First-principles data

formula	system	theory	remark	energy of mixing from Pt4SeS7 and Zr4SeS7 as such sheets [meV/atom]
Zr2Pt2SeS7	two-dimensional (2D) nanosheet	DFT-PBEsol	doubtful: it includes the strain energy of another functional's geometry	61.58